formula & symmetry & theory & formation energy per atom [eV atom⁻¹] \\
\hline
hexagonal Ni3Pd & P63/mmc & r²SCAN & 0.07 \\
orthorhombic BiLa6Pt4 & Cmcm & r²SCAN & -1.16 \\
La3Bi2Se & P-3m1 & r2SCAN+rVV10 & -1.61 \\
orthorhombic Al8Ca3 & Immm & r²SCAN & -0.25 \\
hexagonal Cu4Sc3Si2 & P-62m & r²SCAN & -0.54 \\
monoclinic KFe4HC13O13 & Cc & r2SCAN+rVV10 & -0.72 \\
monoclinic Hf2Rh3 & C2/m & r²SCAN & -0.95 \\
monoclinic MgMn3O8Ti & C2/m & r2SCAN+U & -2.35 \\
NaGdCu6O8 & Pm-3 & r2SCAN+U & -1.35 \\
MgMn2F6 & R-3 & r2SCAN+U & -3.15 \\
triclinic C19H14F3OP & P-1 & r2SCAN+rVV10 & -0.25 \\
SrAuGe & Pmmm & r²SCAN & -0.72 \\
orthorhombic AuCu14Sn & Amm2 & r²SCAN & 0.05 \\
monoclinic AgCd2GaSe4 & Pm & r2SCAN+rVV10 & -0.54 \\
monoclinic Mn3NiP4 & Pm & r²SCAN & -0.53 \\
hexagonal BaBi2S4 & P-6 & r2SCAN+rVV10 & -1.08 \\